DFT results

Task: estimate the LDA (VWN) result for trigonal copper oxide (Cu3O) [P-31m, No. 162] (at 3 GPa).
Answer: computed E_gap 0.0 eV

Q: What does DFT-PBEsol give for rhombohedral SnGe3S2Se2 [R3m, No. 160]?
A: The V/N is 22 Å3/atom.

Q: What does PET-OMat-S (machine-learned potential) give for HfRuFeAl [F-43m]?
A: The isotropic aggregate V_P is 5.169 km/s, the v_t (polycrystal) is 2.754 km/s and the elastic Debye temperature θ_D is 375.0 K.

Q: What does hybrid DFT (HSE06) give for tetragonal silver zinc chloride (Ag2ZnCl4) [I-42m, No. 121]?
A: The V/N is 29 Å3/atom.

Q: What does hybrid DFT (HSE06) give for Al3W2Mo [P2/m]?
A: The V/N is 15 Å3/atom.

Task: estimate the DFT (LDA) result for YSc4InN6 [P-3m1] (remark: without LO-TO splitting).
Answer: highest optical phonon frequency at Γ 634 cm⁻¹

Q: What does HSE12s give for orthorhombic indium sulfide (In2S) [Cmcm, No. 63] (-4.5% biaxial strain in the (001) plane)?
A: The N(E) within ~0.2 eV of E_F is 0.184 states/eV per atom, the E_strained − E_unstrained is 48.77 meV atom⁻¹ and the average in-plane normal stress (+ tensile, − compressive) is -7.793 GPa.

Task: estimate the mBJ result for rhombohedral lead cadmium sulfide (PbCd5S6) [R3, No. 146].
Answer: directionally averaged hole effective mass (harmonic mean) 1.892 m₀

Q: What does DFT-PBEsol give for TiBiS2 [P-6m2] (+5.4% shear strain between [11-20] and [0001]) (remark: without LO-TO splitting)?
A: The highest optical phonon frequency at Γ is 410 cm⁻¹.

Q: What does DFT (r2SCAN) give for orthorhombic strontium calcium oxide (SrCa2O3) [Immm, No. 71]?
A: The V/N is 16 Å3/atom.

Q: What does DFT-PBEsol give for orthorhombic AgGaSSe [I2_12_12_1, No. 24]?
A: The lowest optical-branch frequency at the BZ center (negative for an imaginary mode) is 11.57 cm⁻¹.

Q: What does hybrid DFT (HSE06) give for rhombohedral CuGePS [R3m, No. 160]?
A: The V/N is 19 Å3/atom.